N4 Nb2 Ta1 Ti1 in P3m1
functional: PET-MAD-S 1.6 (machine-learned potential)
elastic tensor component C44: 201.2 GPa
polycrystalline Poisson's ratio ν (Hill average): 0.169
polycrystalline P-wave velocity: 7.691 km/s
shear sound speed (polycrystalline): 4.853 km/s
Debye characteristic temperature from elastic data: 724.1 K